Computed values

- monoclinic CoCrTe4 [P21/c]: GGA-PBEsol (remark: doubtful) density 8.163 g/cm³, mean distance to the nearest neighbour 2.583 Å, lattice constant a 6.322 Å, lattice constant b 6.314 Å, lattice constant c 6.333 Å, β of the conventional cell 90.77 °
- orthorhombic TaWNb [Amm2]: r²SCAN density 14.73 g/cm³, mean distance to the nearest neighbour 2.793 Å, lattice constant a 3.240 Å, lattice constant b 4.620 Å, lattice constant c 13.79 Å, mean distance from the Nb site to its 8 nearest neighbours 2.821 Å
- tetragonal ZnSnO2 [P4mm]: r2SCAN+D3(BJ) density 5.347 g/cm³, mean distance to the nearest neighbour 2.049 Å, lattice constant a 3.831 Å, lattice constant c 4.572 Å, mean distance from the Zn site to its 4 nearest neighbours 1.998 Å
- trigonal TaReS2Se2 [P3m1]: PBE+D3(BJ) density 8.553 g/cm³, mean distance to the nearest neighbour 2.467 Å, lattice constant a 3.323 Å, lattice constant c 11.96 Å, mean distance from the Ta site to its 6 nearest neighbours 2.521 Å
- ZrNbSi4 [Amm2]: GGA-PBEsol density 5.298 g/cm³, mean distance to the nearest neighbour 2.541 Å, lattice constant a 3.625 Å, lattice constant b 3.605 Å, lattice constant c 14.22 Å, mean distance from the Nb site to its 10 nearest neighbours 2.709 Å
- Sc5GaN6 [P-6m2]: r²SCAN density 3.996 g/cm³, mean distance to the nearest neighbour 2.126 Å, lattice constant a 3.681 Å, lattice constant c 13.40 Å, mean distance from the Sc site to its 4 nearest neighbours 2.149 Å
- orthorhombic AlB7As8 [Fmm2]: r2SCAN+D3(BJ) density 3.780 g/cm³, mean distance to the nearest neighbour 1.975 Å, lattice constant a 6.914 Å, lattice constant b 14.90 Å, lattice constant c 11.98 Å, mean distance from the As site to its first shell of neighbours 1.972 Å
- V2SeTe3 [P3m1]: rev-vdW-DF2 density 6.517 g/cm³, mean distance to the nearest neighbour 2.634 Å, lattice constant a 3.516 Å, lattice constant c 13.41 Å, mean distance from the V site to its 6 nearest neighbours 2.653 Å
- Ba2CaWO6 [Fm-3m], -0.8% biaxial strain in the (001) plane: GGA-PBEsol density 6.774 g/cm³, mean distance to the nearest neighbour 2.160 Å, shortest distance from Ca to its first shell of neighbours 2.239 Å, longest distance from Ca to its first shell of neighbours 2.278 Å, strain normal to the (001) plane 0.418 %
- cubic antiperovskite Ca3SbN, uniaxial [110] strain of +1%: GGA-PBEsol density 3.813 g/cm³, mean distance to the nearest neighbour 2.601 Å, shortest distance from N to its first shell of neighbours 2.397 Å, longest distance from N to its first shell of neighbours 2.411 Å, mean transverse strain -0.165 %
- tetragonal TaVSe5 [I4mm], under an applied pressure of 8 GPa: GGA-PBEsol density 6.751 g/cm³, mean distance to the nearest neighbour 2.332 Å, shortest distance from V to its first shell of neighbours 2.281 Å, longest distance from V to its first shell of neighbours 2.339 Å, change in volume -39.14 %
- monoclinic K2MgMnF6 [C2/m]: GGA-PBE density 3.122 g/cm³, mean distance to the nearest neighbour 2.203 Å, lattice constant a 11.33 Å, lattice constant b 3.227 Å, lattice constant c 7.893 Å, β of the conventional cell 90.13 °
- Pd2Co3Si10 [R-3m]: GGA-PBEsol density 5.418 g/cm³, mean distance to the nearest neighbour 2.315 Å, lattice constant a 3.824 Å, lattice constant c 48.69 Å, mean distance from the Pd site to its 8 nearest neighbours 2.472 Å
- hexagonal RbO [P63/mmc]: r²SCAN density 4.076 g/cm³, mean distance to the nearest neighbour 2.218 Å, lattice constant a 4.585 Å, lattice constant c 9.083 Å, shortest distance from Rb to another atom 2.756 Å; vs measured: RbO (Immm): density = 3.65 g/cm³ (273 K)
- Cs2AgSbBr6 double perovskite [Fm-3m], -3% biaxial strain in the (001) plane: r²SCAN density 4.736 g/cm³, mean distance to the nearest neighbour 2.955 Å, shortest distance from Ag to its first shell of neighbours 2.693 Å, longest distance from Ag to its first shell of neighbours 2.944 Å, strain normal to the (001) plane 2.538 %
- Zn3CTe [Pmmm]: DFT-LDA density 6.691 g/cm³, mean distance to the nearest neighbour 2.163 Å, lattice constant a 3.367 Å, lattice constant b 3.838 Å, lattice constant c 6.448 Å, mean distance from the Te site to its 4 nearest neighbours 2.707 Å